{"compound": "bare monoclinic WO3(001)", "system": "ordered monolayer of the thiol C4H10S (R-SH → RS* + H*, R = butyl, H* on a surface anion), 3.69 molecules per nm², 2 per cell", "method": "BEEF-vdW on rev-vdW-DF2 geometries", "remark": "this kind of calculation missed its lab check; such changes were mostly too negative; protons moved, so the layer isn't quite the equation's product", "change in work function on coating (the step in the vacuum level, with no band bending) [eV]": -1.90}
{"compound": "interstitial F in amorphous In-Zn oxide (In:Zn = 2:1)", "system": "at a site where it rests at charge -1 as a fluoride ion, with F bonded to In at 2.17 Å, In at 2.19 Å, In at 2.50 Å, Fermi level at the conduction band minimum, against ½F2", "method": "DFT-r2SCAN", "remark": "a learned potential made the glass; not checked against measurements; one site in one model", "formation energy (charge -1) [eV]": -2.59}
{"compound": "4H-SiC", "space_group": "P63mc", "system": "interstitial Pt", "method": "r2SCAN with HSE06 band edges", "remark": "a lower state may be missing; a further charge may be stable", "highest stable charge [e]": 2, "lowest stable charge [e]": 0.00}
{"compound": "the gas-phase abstraction SiF4 + SiH3 → SiF3 + SiH3F", "method": "transition-state theory with Eckart tunneling on r2SCAN-D4//ωB97X-D3(BJ)", "log10 of the rate constant in cm³ molecule⁻¹ s⁻¹ (100 °C, high-pressure limit)": -27.6, "log10 of the rate constant in cm³ molecule⁻¹ s⁻¹ (200 °C, high-pressure limit)": -24.4, "log10 of the rate constant in cm³ molecule⁻¹ s⁻¹ (300 °C, high-pressure limit)": -22.2, "log10 of the rate constant in cm³ molecule⁻¹ s⁻¹ (400 °C, high-pressure limit)": -20.7}
{"compound": "non-crystalline In–Ga–Zn oxide with [In]:[Ga]:[Zn] = 3:1:1", "system": "Ga atom (bonded to 4 O; to 5 O without the defect; 2.52 Å from the defect) at interstitial H (charge -1; as a hydroxyl; nearest metals Zn at 2.5 Å, Ga at 2.5 Å, Zn at 2.5 Å, In at 2.6 Å and In at 2.8 Å)", "method": "DFT-r2SCAN", "remark": "such values missed their lab check; a learned potential made the glass; it may ionize in a larger cell; metals trap two of the electrons, and in HSE06 such forms are almost never as stable as charge +1; includes a lasting rearrangement of the glass", "quadrupole coupling C_Q of ⁷¹Ga [MHz]": 21.6, "field-gradient asymmetry η": 0.56}
{"compound": "gaseous Ir(CO)2(NO)⁻", "system": "doublet, anion of: dicarbonyl(nitrosyl)iridium", "method": "ωB97X-D3(BJ)", "Hirshfeld charge on the Ir atom [e]": -0.16, "Hirshfeld charge on each carbonyl ligand [e]": -0.22, "Hirshfeld charge on the nitrosyl ligand [e]": -0.39, "Hirshfeld spin population on the Ir atom": -0.08, "Hirshfeld spin population on each carbonyl ligand": 0.13, "Hirshfeld spin population on the nitrosyl ligand": 0.82}
{"compound": "NH2 adsorbed on ethylbenzene-precovered Ru(0001) (1.3 PhEt/nm²)", "system": "1.59 nm² cell, PhEt: ethylbenzene", "method": "r2SCAN+rVV10//rev-vdW-DF2", "remark": "the same calculation in rev-vdW-DF2 missed its lab check on clean surfaces", "formation energy (against NH3(g) and H2(g)) [eV]": -0.62}
{"compound": "Ge", "space_group": "Fd-3m", "system": "Ge primary knock-on atom (PKA), bonded to 4 Ge, 144-atom cell at 0 K, kicked along [-1 -0.32 -0.49], 54° from pointing at a bonded neighbour, on a line that passes 0.6 Å from the Ge atom 4.7 Å ahead", "method": "r2SCAN molecular dynamics", "greatest kinetic energy of any other atom (after a recoil of 6.91 eV) [eV]": 1.7, "greatest kinetic energy of any other atom (after a recoil of 8.29 eV) [eV]": 2.1, "greatest kinetic energy of any other atom (after a recoil of 9.95 eV) [eV]": 2.3, "greatest kinetic energy of any other atom (after a recoil of 11.9 eV) [eV]": 2.4, "greatest kinetic energy of any other atom (after a recoil of 13.1 eV) [eV]": 1.1, "greatest kinetic energy of any other atom (after a recoil of 14.3 eV) [eV]": 1.5}
{"compound": "Rh_5 supported on CH3-passivated Si(111), every top-layer Si atom capped by a single CH3", "system": "lowest form found, unreacted with the surface", "method": "r2SCAN+rVV10", "remark": "this method missed its lab check; may include a change of the surface itself; an atom lies within the surface; includes the cost of raising sunken adatoms to the surface", "binding energy per atom against isolated adatoms (positive if bound) [eV]": -1.59}
{"compound": "reduced-density amorphous InGaZnO4 (ρ = 5.24 g cm⁻³)", "system": "Zn atom (neighbours O at 1.87, 1.96 and 2.06 Å; H at 1.65 Å; nearest metal Ga at 2.76 Å; 1.65 Å from the defect) at an O vacancy holding one H (charge +1; as H on metal; the missing O was bonded to 2 In and 2 Zn; nearest metals Zn at 1.7 Å, In at 2.3 Å, Zn at 2.4 Å, In at 2.8 Å and Zn at 4.3 Å)", "method": "LAK ΔSCF on r2SCAN geometries", "remark": "not checked against measurements; a learned potential made the glass; includes a lasting rearrangement of the glass; without the cell's charged background, about 0.2 eV higher per unit of positive charge", "core-level Zn 2p binding-energy shift (relative to its element's mean in the defect-free film) [eV]": 0.43}
{"compound": "N substituting for O in free-standing monolayer BiOCl", "method": "DFT-HSE06", "remark": "not checked against measurements", "formation energy when neutral (from N2 gas and O2 gas) [eV]": 5.04}
{"compound": "formation of neutral [Sr(HPO4)(H2O)7] and H⁺ from the [Sr(H2PO4)(H2O)7]⁺ cation in water", "system": "ligand, in any protonation state: phosphate", "method": "r2SCAN-D4/SMD//B3LYP-D4 with 12 explicit outer waters", "remark": "the same calculation in ωB97M-V/SMD missed its lab check; the method's mean absolute error on like measurements is 2.6 log units", "pKa at 25 °C": 4.4}
{"compound": "RuH(ads) on RuAl(100) with Al termination", "method": "r2SCAN+rVV10//rev-vdW-DF2", "remark": "the same calculation in rev-vdW-DF2 missed its lab check", "formation energy (against Ru(s) and H2(g)) [eV]": 1.24}
{"compound": "reaction MoOCl4* + Al* → MoOCl3* + AlCl* on the Mo(321) surface", "method": "optB88-vdW//rev-vdW-DF2", "remark": "the same calculation in rev-vdW-DF2 missed its lab check; the path may rise further; only an estimate, as no saddle converged; further bonds break past the saddle", "activation barrier from the separately adsorbed reactants [eV]": 0.23}
{"compound": "TiN (titanium nitride)", "space_group": "Fm-3m", "system": "B_i center, another low site, B next to 4 N, 1.84 Å from the nearest ideal N site", "method": "DFT-r2SCAN", "remark": "not checked against measurements", "relative energy (above r2SCAN's most stable site, which has B next to 3 N and 1 Ti; without zero-point energy) [eV]": 0.06}
{"compound": "NaCl-type MgO", "system": "(111) film clamped to the lattice of NbN, space group R-3m, pseudocubic axes a ≤ b ≤ c, single domain at 0 K and fixed strain", "method": "DFT-PBEsol", "remark": "not checked against measurements; r2SCAN+rVV10 misses the rise in permittivity seen in real (Be,Mg)O films", "permittivity between fields of ±1 MV/cm (normal to the film)": 12.6, "polarization induced by 1 MV/cm (normal to the film) [μC/cm²]": 1.02, "energy density stored at 1 MV/cm (normal to the film) [J/cm³]": 0.51}